formula & symmetry & method & result \\
\hline
Cu₃MgCa₂As₄ & P4̄m2, no. 115 & r2SCAN meta-GGA & plasma frequency ωp 4.55 eV; rms band velocity at the Fermi level 10.6 ×10⁵ m/s; interconnect figure of merit ρλ 27.7 ×10⁻¹⁶ Ω m²; minimum plasma frequency 0.50 eV; highest plasma frequency ωp in any direction 5.57 eV; best-axis ρλ 18.6 ×10⁻¹⁶ Ω m² \\
MoLa₂LiO₆ & P2₁/c, no. 14 & r²SCAN+U & mean Mo spin magnetic moment including the spin polarization it induces 1 μ_B \\
Ba₁₄LiNa₁₄N₆ & Fm3̄m, no. 225 & r2SCAN meta-GGA & per-atom electron population of the occupied Ba(5p) states 6.0; normalized first moment of the occupied Ba 5p projected density of states about EF -13.98 eV; per-atom electron population of the occupied N(2p) states 4.7; normalized first moment of the occupied N 2p projected density of states about EF -1.95 eV \\
Mn₂CaCsBr₈ & P3̄, no. 147 & r²SCAN+U+rVV10 & density of states at the Fermi energy 0.78 per eV per atom \\